Calculated properties

We ran DFT (PBEsol) on CuSe2Y (P3m1) and found that its mean frequency-normalised phonon broadening at 300 K from Boltzmann transport with the PBEsol functional is 2.5 %, its lowest directional lattice thermal conductivity at 300 K (PBEsol) is 3.42 W m-1 K-1, its PBEsol lattice thermal conductivity anisotropy κ_max/κ_min at 300 K is 1.4, its phonon thermal conductivity κph in the best heat-conducting direction at 300 K (Boltzmann transport, PBEsol functional) is 4.86 W m-1 K-1, its MFP above which phonons contribute half of κL at 300 K from the Boltzmann transport equation with PBEsol is 58.9 nm and its κl,avg (300 K, isotopically pure, BTE, PBEsol) is 4.41 W m-1 K-1.
We ran DFT (PBEsol) on YCuS2 (P3m1) and found that its mean frequency-normalised phonon broadening at 300 K from Boltzmann transport with the PBEsol functional is 2.3 %, its lowest directional lattice thermal conductivity at 300 K (PBEsol) is 4.62 W m-1 K-1, its PBEsol lattice thermal conductivity anisotropy κ_max/κ_min at 300 K is 1.2, its phonon thermal conductivity κph in the best heat-conducting direction at 300 K (Boltzmann transport, PBEsol functional) is 5.49 W m-1 K-1, its MFP above which phonons contribute half of κL at 300 K from the Boltzmann transport equation with PBEsol is 62.6 nm and its κl,avg (300 K, isotopically pure, BTE, PBEsol) is 5.22 W m-1 K-1.